Computed values

Task: estimate the r2SCAN result for Cu7Ag (P-6m2).
Answer: atomic volume 12.3 Å³/atom

Task: estimate the EAM (force field) result for Co2Ag (I4/mmm).
Answer: lowest zone-center optical phonon frequency (negative if imaginary) 124.0 1/cm

Task: estimate the rev-vdW-DF2 result for Hf3TiS2Se6 (P3m1).
Answer: atomic volume 23.3 Å³/atom

Task: estimate the LDA+SOC result for Ca2CoAlO6 (C2/m).
Answer: density of electronic states g(E) within roughly 0.2 eV on either side of the Fermi level 0.483 states/eV per atom, largest single-site spin moment (m_max) 1.074 μ_B and max. abs. orbital moment on a single atom 0.052 μ_B

Task: estimate the r2SCAN result for AlGa2N2P (P3m1).
Answer: density of electronic states g(E) within roughly 0.2 eV on either side of the Fermi level 0.047 states/eV per atom

Q: What does PBEsol+SOC give for Co5PdGe3 (Amm2)?
A: The density of electronic states g(E) within roughly 0.2 eV on either side of the Fermi level is 0.951 states/eV per atom, the largest single-site spin moment (m_max) is 1.087 μ_B and the max. abs. orbital moment on a single atom is 0.056 μ_B.

Task: estimate the rev-vdW-DF2 result for ZrPt2S2Se4 (P3m1).
Answer: heat of formation -0.77 eV atom⁻¹

Q: What does SevenNet-l3i5 (machine-learned potential) give for TiZnGa2 (P4/mmm)?
A: The arithmetic mean of the Voigt and Reuss shear moduli is 31.20 GPa, the modulus of elasticity (Hill average) is 84.89 GPa, the elastic stiffness constant C11 is 135.1 GPa, the elastic stiffness constant C12 is 85.38 GPa, the elastic stiffness constant C13 is 81.62 GPa and the elastic stiffness constant C33 is 145.1 GPa.

Q: What does r2SCAN give for BaLaS2F (P4/nmm) (in the unit cell of BaLaSe2F)?
A: The calculated band-gap energy is 1.15 eV.

Task: estimate the WC result for W2CoNiAl4 (P4/mmm).
Answer: density of electronic states g(E) within roughly 0.2 eV on either side of the Fermi level 0.392 states/eV per atom

Task: estimate the GW (G₀W₀@HSE06) result for Mg2PbZnTe4 (Cm) (in the unit cell of Mg2CdZnTe4).
Answer: calculated band-gap energy 1.28 eV

Q: What does HSE06 give for PbCd4S5 (Imm2)?
A: The theoretical density is 4.969 g/cm³, the mean distance to the closest neighbouring atom is 2.576 angstrom, the unit cell dimension a is 4.204 angstrom, the lattice parameter b is 21.73 angstrom, the lattice parameter c is 5.978 angstrom and the average distance from the S site to its 4 nearest neighbors is 2.614 angstrom.